DFT results

La3Ga6SiGe5 (R3, No. 146)
functional: r²SCAN+D3(BJ)+SOC
density of electronic states g(E) within roughly 0.4 eV on either side of the Fermi level: 0.320 states/eV per atom

CaRuFeSi2 (I-4m2), neutral Ru vacancy, 25-atom cell, from the pure elements
functional: HSE06
remark: doubtful: it includes the strain energy of another functional's geometry
E_form: -1.96 eV

Cs2SnCl4Br2 (I4/mmm), (100) surface, 3.8 Å film
functional: r²SCAN+SOC
remark: doubtful: it includes the strain energy of another functional's geometry
surface formation energy: 0.12 J/m^2

MnCu3N (Pm-3m, No. 221)
functional: r²SCAN
density of electronic states g(E) within roughly 0.4 eV on either side of the Fermi level: 0.569 states/eV per atom
spin polarisation of the electronic states near the Fermi level: -34.98 %
largest single-site spin moment (m_max): 4.127 μB
energy relative to the composition-weighted average of Cu4N and Mn4N in their Pm-3m forms: 194.7 meV/atom

Pd2NiTe4 (C2/m, No. 12)
functional: BLYP
remark: doubtful: it includes the strain energy of another functional's geometry
formation energy: -0.15 eV/atom

InAl2P2As (Imm2)
functional: r²SCANh
theoretical bandgap: 2.13 eV

Au2Cu3 (I4/mmm, No. 139)
functional: AM05
remark: doubtful: it includes the strain energy of another functional's geometry
formation energy: -0.02 eV/atom

MgLa2PtO6 (010) surface (P21/c, No. 14), slab thickness = 8.5 Å
functional: PBEsol
surface formation energy: 1.54 J/m^2

LiCaSb (Pnma, No. 62), V_Li⁰ center, 24-atom simulation cell
functional: r²SCAN
mean outward relaxation of the nearest neighbours around the defect: 0.038 Å
largest host-atom relaxation distance: 0.227 Å

LaCuO3 (R-3c), S substituting for O, 1 in 24
functional: HSE06
remark: doubtful: the cells may differ in a second way, such as a distortion that only some of them made, so their differences needn't come from the stated change
density of electronic states g(E) within roughly 0.4 eV on either side of the Fermi level: 0.047 states/eV per atom

SrAg2GaGe (100) surface (I4mm, No. 107), slab thickness = 9.0 Å
functional: HSE06
theoretical bandgap: 0.00 eV

In3GaTeS3 (Pm, No. 6)
functional: HSE06
remark: doubtful: it includes the strain energy of another functional's geometry
formation energy: -0.51 eV/atom

Ti3W2Rh (P4/mmm)
functional: r²SCAN
density of electronic states g(E) within roughly 0.4 eV on either side of the Fermi level: 0.939 states/eV per atom

Ni5SnAs2, (001) film, about 11 Å thick (on the ordered crystal's own axes), with Sb for the outermost As
functional: AM05
density of electronic states g(E) within roughly 0.2 eV on either side of the Fermi level: 0.685 states/eV per atom

In5GaP4Sb2 (P3m1, No. 156), V_In⁰ center (site 5 of 5), 36-atom simulation cell
functional: LDA
remark: doubtful: the moment doesn't fit the electron count, so bands are partly filled on this k-mesh
net μ_spin per cell: 0.526 μB
largest single-site spin moment (m_max): 0.090 μB

W3MoN4 (Pmn21, No. 31), V_N⁰ center (next to 1 Mo and 5 W), relative to the pure elements, supercell of 32 atoms
functional: r²SCAN
E_form: -0.14 eV